Simulation summary

| formula | symmetry | method | result |
|---|---|---|---|
| monoclinic ZnVSi2O6 | C2/c | r²SCAN+U | electrons per atom (filled shells, Zn 3d) 9.9; band centre from the valence band top (filled shells, Zn 3d) -7.13 eV; electrons per atom (filled shells, V 3d) 3.5; band centre from the valence band top (filled shells, V 3d) -0.79 eV; electrons per atom (filled shells, Si 3p) 0.9; band centre from the valence band top (filled shells, Si 3p) -7.58 eV |
| hexagonal La2Pt3Zn6 | P-62m | DFT (r2SCAN) | electrons per atom (filled shells, La 5d) 2.3; band centre from the Fermi level (filled shells, La 5d) -2.95 eV; electrons per atom (filled shells, La 4f) 0.2; band centre from the Fermi level (filled shells, La 4f) -2.16 eV; electrons per atom (filled shells, Pt 5d) 9.2; band centre from the Fermi level (filled shells, Pt 5d) -3.43 eV |
| Sc2Mg2Au3 | R-3m | DFT (r2SCAN) | electrons per atom (filled shells, Sc 3d) 1.9; band centre from the Fermi level (filled shells, Sc 3d) -2.04 eV; electrons per atom (filled shells, Au 5d) 9.7; band centre from the Fermi level (filled shells, Au 5d) -5.16 eV |
| orthorhombic SrMn6Ge6 | Cmmm | DFT (r2SCAN) | electrons per atom (filled shells, Mn 3d) 5.6; band centre from the Fermi level (filled shells, Mn 3d) -3.09 eV; electrons per atom (filled shells, Ge 4s) 1.6; band centre from the Fermi level (filled shells, Ge 4s) -8.75 eV; electrons per atom (filled shells, Ge 4p) 3.2; band centre from the Fermi level (filled shells, Ge 4p) -3.19 eV |
| Na6InBr8 | Fm-3m | r²SCAN+rVV10 | electrons per atom (filled shells, In 5s) 1.4; band centre from the valence band top (filled shells, In 5s) -4.52 eV; electrons per atom (filled shells, In 5p) 1.3; electrons per atom (filled shells, Br 4p) 5.6; band centre from the valence band top (filled shells, Br 4p) -3.67 eV |
| Ba2YSnO6 | Fm-3m | DFT (r2SCAN) | electrons per atom (filled shells, Sn 5p) 0.9; band centre from the Fermi level (filled shells, Sn 5p) -3.13 eV; electrons per atom (filled shells, O 2p) 5.1; band centre from the Fermi level (filled shells, O 2p) -1.40 eV |
| tetragonal La2Rh4PdAs3 | P-4m2 | DFT (r2SCAN) | electrons per atom (filled shells, Pd 4d) 9.3; band centre from the Fermi level (filled shells, Pd 4d) -2.88 eV; electrons per atom (filled shells, As 4s) 1.5; band centre from the Fermi level (filled shells, As 4s) -11.92 eV; electrons per atom (filled shells, As 4p) 3.5; band centre from the Fermi level (filled shells, As 4p) -4.31 eV |
| cubic Fr2RbAsCl6 | Fm-3m | r²SCAN+rVV10 | electrons per atom (filled shells, Rb 4p) 6.0; band centre from the valence band top (filled shells, Rb 4p) -9.30 eV; electrons per atom (filled shells, As 4s) 2.0; band centre from the valence band top (filled shells, As 4s) -8.92 eV; electrons per atom (filled shells, As 4p) 2.2; electrons per atom (filled shells, Cl 3p) 5.6 |